Calculated properties

compound, system, functional, remark, result
Al(CH3CH(CH2)CH3)(MeCp) adsorbed on Al-terminated D023-ZrAl3(110), -, rev-vdW-DF2, "this method missed its lab check; some starts fell apart, so it may be short-lived", "formation energy with Al(s), CH₄(g) and H₂(g) as reference states 7.50 eV"
H adatom on Al/Ir-terminated IrAl(110) at an initial Cl coverage of 7.8 nm⁻², 1.02 nm² cell, optB88-vdW//rev-vdW-DF2, the same calculation in rev-vdW-DF2 missed its lab check on clean surfaces, energy of formation from H₂(g) -0.22 eV; ΔΔE_ads vs. clean surface (positive = weaker binding) 0.36 eV